When interstitial fluorine in bixbyite indium oxide [No. 206] (charge 0, spin 1/2, about C1 symmetry, nucleus: O with 4 In at 2.14 to 2.23 Å, 2.67 Å from the atom with the most spin) is calculated with HSE06, the oxygen-17 hyperfine interaction tensor eigenvalue closest to zero is -0.42 MHz, the ¹⁷O principal hyperfine coupling constant (middle by magnitude) is -0.55 MHz, the ¹⁷O principal hyperfine coupling constant (largest in magnitude) is -32.8 MHz and the core correction A1c to the ¹⁷O Fermi-contact hyperfine coupling is 9.07 MHz.
When a C atom (bonded to 2 C and N) of intact adsorbed aniline on unpassivated germanium (100) in the p(2×2) tilted-dimer structure (coverage 0.78 per nm²) is calculated with PBEsol ΔSCF on r2SCAN+rVV10 geometries (remark: not checked against measurements; less sure, as electrons probably drifted into a level that the hole pulls down), the C 1s binding energy shift vs. C bound to N and 2 C in gaseous aniline is -0.30 eV.
When gaseous AsClBr (name: bromochloroarsenic) is calculated with ωB97X-D3(BJ), the ZPE correction is 0.055 eV.
When a surface Zn atom (bonded to 3 O, and to C of the adsorbate; 0.9 Å below the adsorbate-free surface's top heavy atom) beside intact adsorbed GaEt3 on clean surface of InGaZnO4 in the amorphous phase (coverage 0.86 per nm²) is calculated with HSE06 ΔSCF on r2SCAN+rVV10 geometries (remark: its lab check passed, but had no case like this; one small patch, and a learned potential made the glass; partly dissociated, with a bond stretched by over 18%; its calibration, in a metal, may not carry over; at best metastable, as a reacted form is lower), the Zn 2p3/2 binding energy (referenced to the vacuum level of the adsorbate-free surface, calibrated to one measured line) is 1027.75 eV.
We ran PBEsol on 6-atom W cluster on clean W2N(001) in the tetragonal β-Mo2N structure type (unreacted with the surface) (remark: the same calculation in r2SCAN+rVV10 missed its lab check; a larger cell may hold a lower, longer shape; rests on an intact structure that is metastable against reacting with the surface; the surface is metastable, as it has a lower form) and found that its energy of the heaped or upright form less the flat-lying form is -0.12 eV.
When a surface O atom (bonded to Si, and to Hf of the adsorbate; 0.5 Å below the adsorbate-free surface's top heavy atom; one of 2 alike) beside the adsorbed product of the step O-H* + O-HfI3* → (O)2HfI2* + HI (earlier: HfI4 binds at O-H and loses I as HI) on SiO2 (amorphous, 4.1 surface OH per nm²) (coverage 0.69 per nm²) is calculated with r2SCAN+rVV10 (remark: one small patch, and a learned potential made the glass; the surface is metastable, as it has a lower form; the product may have lower forms), the O–Si bond length is 1.62 Å and the r(O_surf–Hf_ads) is 1.89 Å.
When wurtzite GaN doped with 4.17% Sb on the cation sites (stress-free, one quasi-random Ga46Sb2N48 cell) is calculated with PBEsol (remark: the same calculation in r2SCAN+rVV10 missed its lab check), the ordinary component of the high-frequency dielectric tensor, E ⊥ c is 6.35 and the ε∞ parallel to c is 6.60.
We ran LAK + Boltzmann transport with a constant relaxation time on YRh3C [No. 221] (r2SCAN structure) (remark: the same calculation in r2SCAN missed its lab check on Hall coefficients for a constant mean free path; the mean Hall coefficient's sign depends on the scattering that is assumed) and found that its ordinary RH at 295 K (low-field limit, negative if electron-like) is 36.0 ×10⁻¹⁰ m³/C.
We ran r2SCAN-D4//ωB97X-D3(BJ) on the gas-phase dissociation ZnEt(OH) → Zn(OH) + C2H5 (remark: not checked against measurements) and found that its D_0 is 2.75 eV.
When the aqueous cleavage of the Si-O bond of Si(OH)3-OAs(OH)2 (a cluster model of arsenic-doped oxide) by HF with H3O⁺ (3 further explicit waters, etchant at 1 mol/L, its parts already together, associative path) is calculated with r2SCAN-D4/SMD//B3LYP-D4 (remark: this method missed its lab check; in ωB97M-V/SMD it lies below a neighboring minimum, so is no barrier from that side), the G_rel of the 3rd TS (H transfer, T = 25 °C, zero at separated reactants) is 26.6 kJ/mol.
When a slab model of the orthorhombic Pca21 Hf0.5Zr0.5O2 (001) surface (free-standing, 8 cation layers) (polar axis c, Hf and Zr in alternate planes, with 1 × (OH⁻ added on the positive face and H⁺ added on the negative face) per 26 Å² cell) is calculated with one-shot HSE06 on r2SCAN+rVV10 orbitals and geometries (remark: not checked against measurements), the specific surface energy (mean of both faces, relative to the crystal and free H2O at 0 K) is 1.22 J/m2, the excess energy over the bulk monoclinic (P21/c) polymorph and free H2O molecules at 0 K is 318.2 meV per cation and the energy of the uncleaved crystal above the bulk monoclinic phase (space group P21/c) is 66.7 meV per cation.
We ran PBE0-D3(BJ)//ωB97X-D3(BJ) on electron-impact ion-pair formation from gas-phase MoCl(CO)3 giving Mo(CO)3⁺ and Cl⁻ (remark: not checked against measurements) and found that its 0 K thermochemical threshold energy is 8.16 eV.